DFT results

formula; case; functional; remark; adsorption energy E_ads (negative = bound) [eV]; shift in adsorption energy vs. the clean surface (positive if weaker) [eV]
Si2Cl6/NbSi2(10-12) (Si termination, CH3 precoverage 6.5 nm⁻²); 1.53 nm² cell; r²SCAN+rVV10//rev-vdW-DF2; "the same calculation in rev-vdW-DF2 missed its lab check on clean surfaces; the surface itself rearranges; may include a further rebuilding of the surface"; -0.52; 0.02
NH3 adsorbed on the Mo(321) surface precovered with 3.6 × 10^14 N(CH3)2/cm²; 1.11 nm² cell; RPBE//rev-vdW-DF2; the same calculation in rev-vdW-DF2 missed its lab check on clean surfaces; 0.01; 0.78